Simulation summary

Calculations on neutral antisite gallium on the aluminum sublattice in cubic Al₃GaN₄ (P4̄3m) (32-atom simulation cell, with respect to the elemental phases) with PET-OMat-S (machine-learned potential) yield an energy of formation of 1.87 eV.